Q: What does transition-state theory on rev-vdW-DF2//r2SCAN+rVV10 (no better than guessing on published processes) give for the initial uptake of bis(ethylcyclopentadienyl)ruthenium after the inhibitor iodoethane (100 Pa; a full layer wherever it stays) on uncovered Ru(0001) compared with a SiOCH surrogate, methylated amorphous SiO2 carrying 2.8 Si-bound CH3 and 1.4 OH per nm² (precursor pressure at the surface 10 Pa) (remark: this method missed its lab check on sticking probabilities; first steps on ideal surfaces, not a film's selectivity; one patch of a glass that a learned potential made; the limits are for a further step that takes 1 s or no time; the slab may have a lower form; this approach missed its lab check on selectivity; uptake on Ru(0001) is rough; uptake on SiOCH may be too high)?
A: The lower bound on the base-10 logarithm of the uptake rate on Ru(0001) relative to SiOCH at 150 °C is 9.7 and the upper limit of the log10 uptake-rate ratio Ru(0001)/SiOCH at 150 °C is 12.7.